Computed values

BrCaO₆Tl [#149]
functional: DFT (r2SCAN)
E_form: -0.68 eV per atom

AgCuGa₂O₄ [#187], (0001)-plane biaxial strain: -3.6%
functional: DFT (LDA)
remark: without LO-TO splitting
highest-frequency Γ mode without LO–TO splitting: 778 cm-1